We ran r2SCAN+rVV10 on a full inhibitor layer of butanethiol (bound by BuSH → C4H9S* + H*) on clean TiC(100) (surface cell area 1.21 nm², 2.5 molecules nm⁻²) and found that its average S-Ti bond length to the surface is 2.55 Å, its average S-C bond length to the surface is 1.80 Å, its mean Q_Bader of a molecule's largest adsorbed fragment is -0.19 e and its dipole moment change per cell with respect to the uninhibited surface (positive end outward = positive) is 1.21 e Å.